Simulation summary

Compound	Symmetry	System	Method	Result
GaAl2PSb2	Cm, no. 8	-	GGA-PBEsol	mean atomic volume 25.7 Å^3/atom
YAlO3 (yttrium aluminum oxide)	Pnma, no. 62	C_O (5-fold site), substitution level 1/24	r²SCAN	net μ_spin per cell 2 μ_B; maximum site-projected spin moment 1.055 μ_B